Simulation summary

HfPdCuIn (F-43m) by TPSS (remark: doubtful: it includes the strain energy of another functional's geometry) → E_f -0.5 eV atom⁻¹